First-principles data

Within LDA, O6PbSn2Sr (Imm2) (remark: doubtful: it includes the strain energy of another functional's geometry) is found to have an E_form of -2.2 eV atom⁻¹.